SrNiIrAs2 (I-4m2) was studied in r²SCAN, where its interband part of Im ε(ω) at a photon energy of 3 eV equals 8.0 and its interband part of Im ε(ω) at a photon energy of 5 eV equals 6.7. La2Pt4GeAs3 (P-4m2, tetragonal) was studied in r²SCAN, where its mean ε2 over 800–2500 nm (interband only, no Drude term) equals 25. Within r2SCAN + spin-orbit coupling, Ba6Bi2SbN (P2_1/c, monoclinic) is found to have an energy separation of the spin-split valence bands of 0.00 meV, a VB spin-splitting coefficient α of 0.00 eV Å, an energy separation of the spin-split conduction bands of 0.00 meV and a conduction-band spin-splitting coefficient α of 0.00 eV Å. LiTlHfCl6 (P-31c, trigonal) was studied in r2SCAN+rVV10, where its EFG tensor eigenvalue Vzz for Li equals -0.005 ×10²¹ V/m², its asymmetry parameter of the electric field gradient at Li equals 0.00, its Li NQCC (absolute value) equals 0.0052 MHz, its highest zero-field quadrupole resonance frequency of the Li nuclei equals 0.0026 MHz, its EFG tensor eigenvalue Vzz for Tl equals -4.23 ×10²¹ V/m² and its asymmetry parameter of the electric field gradient at Tl equals 0.00. Within HSE, MgCuSb (P6_3/mmc, hexagonal) is found to have a computed energy band gap of 0.00 eV. Within r²SCAN, Sr2PtCuP2 (P-6m2) is found to have a volume-specific absorption cross-section σ_abs/V of a small sphere in H₂O (400–700 nm) of 19 μm²/μm³ and a volume-specific absorption cross-section σ_abs/V of a small sphere in H₂O (700–1350 nm) of 6.7 μm²/μm³. Within r²SCAN, 121Sb Mössbauer spectroscopy of Ti5PtSb3 (P6_3/mcm, hexagonal) is found to have an antimony isomer shift referenced to InSb of 1.74 mm/s, a quadrupole coupling eQV_zz at the Sb site of -1.98 mm/s, an EFG tensor eigenvalue Vzz for Sb of 4.52 ×10²¹ V/m² and an asymmetry parameter of the electric field gradient at Sb of 0.32. NbV8Mo3 (P3m1, trigonal) was studied in r²SCAN, where its average Bader volume of Nb equals 15.9 Å3, its average Bader volume of V equals 12.6 Å3 and its average Bader volume of Mo equals 18.8 Å3. CaV3O5 (P2_1/m, monoclinic) was studied in r2SCAN+U, where its net magnetic moment μ equals 0.00 μB per atom. C13H10N2O3 (P-1) was studied in r2SCAN+rVV10, where its valence-band separation Ev1 − Ev2 equals 0.27 eV. Within r²SCAN, RbCa(NH2)3 (C2/c) is found to have an electron effective mass m* of 0.48 m₀. Mn5Si3O12 (I4_1/a, tetragonal) was studied in HSE, where its largest absolute integrated magnetization in any Mn atomic sphere equals 4.41 μ_B.